Computed values

When *BHN(C(CH3)(NCH3))(CH3) → *Me-amd + *BH over Cu(111) (Me-amd: N,N'-dimethylacetamidinate) is calculated with rev-vdW-DF2, the B-N bond length in the transition state (breaking bond) is 2.44 Å, the magnitude of the imaginary frequency at the transition state in the rigid-slab approximation is 51 cm^-1, the net Bader charge of the adsorbate at the transition state is -0.41 e and the zero-point energy correction to the forward activation energy is -0.08 eV.

When N migration by the interstitial mechanism in Al3Sc in Pm-3m (at the highest saddle for diffusion in three dimensions, N next to 2 Al and 2 Sc) is calculated with r²SCAN (remark: rough, from a coarse k-mesh), the trace of the relaxation volume tensor is 11.5 Å³.